r²SCAN gives Ba substituting for Ca (6-fold site) in Ca4IrO6 (R-3c) (1 in 16) a unit-cell edge length a of 9.352 Å, a cell parameter along the c axis of 11.43 Å, an average distance from the dopant site to its 6 nearest neighbors of 2.532 Å and a volumetric strain based on volume per atom of 2.292 %.